MgPt<sub>3</sub>Cu<sub>2</sub> (Cmmm, orthorhombic)
functional: DFT-r2SCAN
E<sub>form</sub>: -0.43 eV atom⁻¹

YNi<sub>2</sub>Ge<sub>2</sub> (P4/nmm, tetragonal)
functional: DFT-r2SCAN
E<sub>form</sub>: -0.71 eV atom⁻¹

Ni2In-type MnPtGa
functional: DFT-r2SCAN
E<sub>form</sub>: -0.66 eV atom⁻¹

ZnCr<sub>2</sub>O<sub>7</sub> (P2<sub>1</sub>, monoclinic)
functional: DFT-r2SCAN
E<sub>form</sub>: -1.69 eV atom⁻¹

BaPt<sub>2</sub> (Fd-3m, cubic)
functional: DFT-r2SCAN
E<sub>form</sub>: -0.86 eV atom⁻¹

SrPbBr<sub>4</sub> (C2/m, monoclinic)
functional: r²SCAN+rVV10
E<sub>form</sub>: -1.69 eV atom⁻¹

La<sub>2</sub>Zn<sub>3</sub>GaAl<sub>4</sub> (P-4m2, tetragonal)
functional: DFT-r2SCAN
E<sub>form</sub>: -0.51 eV atom⁻¹

C<sub>14</sub>H<sub>11</sub>F<sub>6</sub>N<sub>2</sub>OP (P-1, triclinic)
functional: r²SCAN+rVV10
E<sub>form</sub>: -0.66 eV atom⁻¹

Na<sub>6</sub>Zn(SO<sub>4</sub>)<sub>4</sub>·2H<sub>2</sub>O (P-1, triclinic)
functional: DFT-r2SCAN
E<sub>form</sub>: -1.74 eV atom⁻¹

CaIr<sub>2</sub>Al<sub>5</sub> (Immm, orthorhombic)
functional: DFT-r2SCAN
E<sub>form</sub>: -0.73 eV atom⁻¹

LaYBr<sub>6</sub> (C2/m, monoclinic)
functional: r²SCAN+rVV10
E<sub>form</sub>: -2.13 eV atom⁻¹

C<sub>26</sub>H<sub>30</sub>N<sub>12</sub>O<sub>8</sub> (P-1, triclinic)
functional: r²SCAN+rVV10
E<sub>form</sub>: -0.27 eV atom⁻¹

Cs<sub>3</sub>Pu<sub>3</sub>SbS<sub>8</sub> (R-3m, rhombohedral)
functional: r²SCAN+rVV10
E<sub>form</sub>: -1.64 eV atom⁻¹

Fr2VSe3 (Cmcm)
functional: r²SCAN+rVV10
E<sub>form</sub>: -1.23 eV atom⁻¹

Cs<sub>2</sub>PbTa<sub>6</sub>Cl<sub>18</sub> (R-3, rhombohedral)
functional: DFT-r2SCAN
E<sub>form</sub>: -1.66 eV atom⁻¹

Y<sub>2</sub>ZrPt<sub>9</sub> (P4/mmm, tetragonal)
functional: DFT-r2SCAN
E<sub>form</sub>: -1.09 eV atom⁻¹

ScTi5In6 (Immm)
functional: DFT-r2SCAN
E<sub>form</sub>: -0.32 eV atom⁻¹

SrCaAuZn (Amm2, orthorhombic)
functional: DFT-r2SCAN
E<sub>form</sub>: -0.53 eV atom⁻¹

CoIr6Zn (C2/m)
functional: DFT-r2SCAN
E<sub>form</sub>: -0.04 eV atom⁻¹

Co2Si3P (P-4m2)
functional: DFT-r2SCAN
E<sub>form</sub>: -0.37 eV atom⁻¹

Ba<sub>2</sub>In<sub>4</sub>GaGe<sub>3</sub> (P-4m2, tetragonal)
functional: DFT-r2SCAN
E<sub>form</sub>: -0.41 eV atom⁻¹

Sc5Cu2Bi (I4/mcm)
functional: DFT-r2SCAN
E<sub>form</sub>: -0.38 eV atom⁻¹

Li<sub>2</sub>AgNbS<sub>4</sub> (Pmn2<sub>1</sub>, orthorhombic)
functional: DFT-r2SCAN
E<sub>form</sub>: -1.08 eV atom⁻¹

MnFeRu2 (P4/mmm)
functional: DFT-r2SCAN
E<sub>form</sub>: -0.02 eV atom⁻¹

Fe4Ni3Pt4 (Immm)
functional: DFT-r2SCAN
E<sub>form</sub>: -0.22 eV atom⁻¹

Na<sub>3</sub>BaSr<sub>2</sub>BiSb<sub>2</sub> (Amm2, orthorhombic)
functional: r²SCAN+rVV10
E<sub>form</sub>: -1.01 eV atom⁻¹

Cu<sub>3</sub>TcBr<sub>2</sub>F<sub>6</sub> (C2/m, monoclinic)
functional: DFT-r2SCAN
E<sub>form</sub>: -1.55 eV atom⁻¹

AgMnTe<sub>3</sub> (C2/c, monoclinic)
functional: r²SCAN+rVV10
E<sub>form</sub>: -0.20 eV atom⁻¹

Sr<sub>2</sub>AgAuAs<sub>2</sub> (P-6m2, hexagonal)
functional: r²SCAN+rVV10
E<sub>form</sub>: -0.99 eV atom⁻¹

TiVMoIr (F-43m, cubic)
functional: DFT-r2SCAN
E<sub>form</sub>: -0.59 eV atom⁻¹

LaAg<sub>2</sub>Zn<sub>3</sub> (Cmcm, orthorhombic)
functional: DFT-r2SCAN
E<sub>form</sub>: -0.24 eV atom⁻¹

Li<sub>3</sub>BiO<sub>3</sub> (P-1, triclinic)
functional: DFT-r2SCAN
E<sub>form</sub>: -1.79 eV atom⁻¹